First-principles data

1. regular-density glassy SiO2 (structure created by bond switching), one HCl molecule: r2SCAN on r2SCAN+rVV10 geometries (remark: not checked against measurements; the glass is a bond-switching model; in some cells the gas only turns or shifts at the saddle, or the top is approximate, as no saddle converged) overall permeation barrier along the optimal minimum-energy path (MEP) through the glass, referenced to the isolated gas species (5-cell median) 1.29 eV, overall diffusion barrier along the optimal minimum-energy path (MEP) through the glass, referenced to the lowest-energy site (5-cell median) 1.40 eV
2. glassy GeO2, one HF molecule: r2SCAN+rVV10 (remark: not checked against measurements; a learned potential made the glass; in some cells a lower path may be missing, or the gas reacts beyond the saddle, or one of the path's saddles is unconfirmed, so the barrier may be too low) overall permeation barrier along the optimal minimum-energy path (MEP) through the glass, referenced to the isolated gas species (5-cell median) -0.19 eV, zero-point-corrected permeation barrier (maximum along the most favorable pathway through the glass, referenced to the isolated gas-phase species, median of 5 simulation cells) -0.12 eV, overall diffusion barrier along the optimal minimum-energy path (MEP) through the glass, referenced to the lowest-energy site (5-cell median) 0.58 eV, zero-point-corrected migration barrier (maximum along the most favorable pathway through the glass, referenced to the deepest site, median of 5 simulation cells) 0.56 eV
3. glassy Al2SiO5, one Ne atom, at one cell's bottleneck, in a ring of 2 Al, 3 Si and 5 O atoms, centred 1.62 Å from the nearest atom of the undisturbed glass, closest contact Ne to O 2.20 Å: PBE0-D3(BJ) on r2SCAN+rVV10 geometries (remark: not checked against measurements; a learned potential made the glass) permeation energy barrier ΔE_perm (top of the easiest pathway through the glass, with the free gas as zero) 1.82 eV, bottleneck energy of the easiest diffusion path through the glass, relative to the most stable site 1.65 eV
4. amorphous GeSe2, one CH4 molecule, at one cell's bottleneck, in a ring of 10 Ge and 10 Se atoms, centred 2.56 Å from the nearest atom of the undisturbed glass, closest contact H to Se 2.61 Å: PBE0-D3(BJ) on r2SCAN+rVV10 geometries (remark: not checked against measurements; a learned potential made the glass) permeation energy barrier ΔE_perm (top of the easiest pathway through the glass, with the free gas as zero) 0.44 eV, bottleneck energy of the easiest diffusion path through the glass, relative to the most stable site 0.70 eV
5. glassy GeSe, one Ar atom, at one cell's bottleneck, in a ring of 8 Ge and 5 Se atoms, centred 1.97 Å from the nearest atom of the undisturbed glass, closest contact Ar to Se 2.93 Å: rev-vdW-DF2 on r2SCAN+rVV10 geometries (remark: not checked against measurements; a learned potential made the glass; the top is approximate, as no saddle converged) permeation energy barrier ΔE_perm (top of the easiest pathway through the glass, with the free gas as zero) 1.42 eV, bottleneck energy of the easiest diffusion path through the glass, relative to the most stable site 1.59 eV
6. glassy LaAlO3, one Ne atom, at one cell's bottleneck, in a ring of 2 Al, 2 La and 4 O atoms, centred 1.15 Å from the nearest atom of the undisturbed glass, closest contact Ne to O 2.33 Å: PBE0-D3(BJ) on r2SCAN+rVV10 geometries (remark: not checked against measurements; a learned potential made the glass; bonds of the glass change; the top is approximate, as no saddle converged) permeation energy barrier ΔE_perm (top of the easiest pathway through the glass, with the free gas as zero) 2.00 eV, bottleneck energy of the easiest diffusion path through the glass, relative to the most stable site 1.50 eV
7. glassy TiSi2O6, one triplet O2 molecule, at one cell's bottleneck, in a ring of 2 Ti, 4 Si and 6 O atoms, centred 1.97 Å from the nearest atom of the undisturbed glass, closest contact O to O 2.52 Å: rev-vdW-DF2 on r2SCAN+rVV10 geometries (remark: not checked against measurements; a learned potential made the glass; the search can miss sites where the gas takes an electron or reacts) permeation energy barrier ΔE_perm (top of the easiest pathway through the glass, with the free gas as zero) 0.85 eV, bottleneck energy of the easiest diffusion path through the glass, relative to the most stable site 1.09 eV
8. amorphous As2Se3, one H2 molecule, at one cell's bottleneck, centred 2.39 Å from the nearest atom of the undisturbed glass, closest contact H to Se 2.46 Å: rev-vdW-DF2 on r2SCAN+rVV10 geometries (remark: not checked against measurements; a learned potential made the glass; a lower path may be missing; the top is approximate, as no saddle converged) permeation energy barrier ΔE_perm (top of the easiest pathway through the glass, with the free gas as zero) 0.45 eV, bottleneck energy of the easiest diffusion path through the glass, relative to the most stable site 0.56 eV